Simulation summary

Within rev-vdW-DF2, the band of the umbrella of CH3 bonded to Si (3 modes per cell) at the reacting site before the step O-SiMe3* + MoO2Cl2 → O-MoO2Cl* + SiMe3Cl (earlier: SiMe3(NMe2) binds at O-H and loses NMe2 as HNMe2) on α-cristobalite SiO2(101) with a single-silanol density of 4.9 nm⁻² (1.6 nm² surface cell) (remark: such values missed their lab check in r2SCAN+rVV10) is found to have a harmonic wavenumber (intensity-weighted mean) of 1243 cm-1.